Computed values

LAK on r2SCAN geometries gives an O atom (bonded to 1 In, 1 Ga and 2 Zn at 1.92 to 2.26 Å) in amorphous InGaZnO4 (defect-free, quenched sample 7) (remark: such values missed their lab check; a learned potential made the glass) a quadrupole coupling C_Q of ¹⁷O of -1.23 MHz.